Calculated properties

* orthorhombic CdHgS2 (space group Pmn2_1): GLLB-SC harmonic average of the effective mass of holes over crystal directions 0.257 mₑ
* tetragonal BInP2 (space group P-4m2): PET-MAD-S 1.6 (machine-learned potential) formation enthalpy 0.0 eV atom⁻¹
* CuPt-type AlInP2: PBE theoretical density 3.599 g cm⁻³, ⟨d_NN⟩ 2.427 Å, unit cell dimension a 4.048 Å, lattice parameter c 19.87 Å, average distance between Al and its 4 nearest neighbours 2.426 Å
* orthorhombic CoRhRuTi (space group Pmmm): LDA (remark: doubtful: it includes the strain energy of another functional's geometry) formation enthalpy -0.4 eV atom⁻¹
* GeSe, freestanding sheet, two layers, turned 180°, Ge over a hollow: LDA (remark: doubtful) E_vac − E_CBM 4.7 eV
* rhombohedral N2ScY (space group R-3m): PET-MAD-S 1.6 (machine-learned potential) volume 13 Å³ per atom
* trigonal AlBSb2 (space group P3m1): TPSS (remark: doubtful: it includes the strain energy of another functional's geometry) formation enthalpy 0.3 eV atom⁻¹
* trigonal CdMnN2P2Sn2 (space group P3m1), 2 + 2 superlattice: PET-OMat-S (machine-learned potential) volume 19 Å³ per atom
* MoS2, freestanding sheet, two layers, turned 180°, S over Mo: optB88-vdW E_vac − E_CBM 4.5 eV
* NbSe2, freestanding sheet, two layers, turned 180°, Se over Nb: SCAN work function φ 5.7 eV
* CuCo2Ge2 (space group Pmma): r2SCAN calculated E_g 0.0 eV
* hexagonal MoSTe (space group P6_3mc): PBE+D3(BJ) calculated E_g 0.4 eV
* trigonal CdMgS4Zn2 (space group P3m1), 2 + 2 superlattice: PBEsol formation enthalpy -0.9 eV atom⁻¹
* trigonal GeMoSiTi (space group P3m1), 1 + 1 superlattice: LDA density of states within about 0.4 eV of the Fermi energy 0.657 states/eV per atom
* Se2Ti, freestanding sheet: r2SCAN (remark: doubtful: it includes the strain energy of another functional's geometry) formation enthalpy -1.3 eV atom⁻¹
* CoNiCu2 (space group P2/m), 1 + 1 superlattice: PBE density of states within about 0.4 eV of the Fermi energy 0.856 states/eV per atom, spin polarisation near the Fermi level -57.42 %, maximum atom-resolved spin moment 1.701 μB
* tetragonal AgAu (space group P4/mmm), 1 + 1 superlattice: r2SCAN+rVV10 volume 17 Å³ per atom
* Bi2Se3, freestanding sheet, two layers, parallel, Se over Se: PET-OMat-S+D3(BJ) (machine-learned potential) interlayer binding energy E_b of the two sheets 0.182 J/m²
* trigonal C3NbTaTi (space group P3m1): PET-OMat-S (machine-learned potential) B_0 280 GPa
* orthorhombic InZr (space group Pnma): LAK (remark: doubtful: it includes the strain energy of another functional's geometry) formation enthalpy -0.2 eV atom⁻¹
* orthorhombic Al2AsIn2Sb3 (space group Pmm2): HSE06 calculated E_g 0.7 eV
* orthorhombic As2LaRh2Y (space group Imm2), 1 + 1 superlattice: vdW-DF2 volume 23 Å³ per atom
* tetragonal AlGaN6Sc4 (space group P4/nmm), 2 + 2 superlattice: PBE calculated E_g 0.3 eV
* orthorhombic AgGaSSe (space group I2_12_12_1), 1 + 1 superlattice: PET-MAD-S 1.6 (machine-learned potential) volume 23 Å³ per atom
* triclinic Al2As3GaInSb (space group P1), 1 + 1 superlattice: PBE electron band mass 0.07 mₑ
* VTe2, sheet, two layers, turned 180°, Te over a hollow: PBE total magnetic moment per atom 0.3 μ_B/atom
* trigonal CdHg4S2Te4Zn (space group P3m1), 1 + 1 superlattice: Stillinger-Weber (force field) B_0 47 GPa
* ThSiTe (space group I4/mmm): r2SCAN unit cell dimension a 4.164 Å, lattice parameter c 18.64 Å, theoretical density 7.971 g cm⁻³, ⟨d_NN⟩ 3.069 Å, average distance between Si and its 8 nearest neighbours 2.999 Å [experiment: ThSiTe (tetragonal, P4/nmm): density 7.97 g/cm³ (powder, directly measured)]
* Sb2Se2Te, freestanding sheet, two layers, parallel, Se over Te: r2SCAN+D3(BJ) interlayer binding energy E_b of the two sheets 0.330 J/m²
* trigonal LiNaO6Ti4 (space group P-3m1), 2 + 2 superlattice: PBE volume 10 Å³ per atom
* cubic perovskite BaGeO3 (space group Pm-3m): PBEsol theoretical density 7.083 g cm⁻³, ⟨d_NN⟩ 2.125 Å, unit cell dimension a 3.925 Å, average distance between Ge and its 6 nearest neighbours 1.963 Å [experiment: BaGeO3 (hexagonal): density 4.73 g/cm³]
* VNbN2 (space group P-6m2): AM05 formation enthalpy -1.4 eV atom⁻¹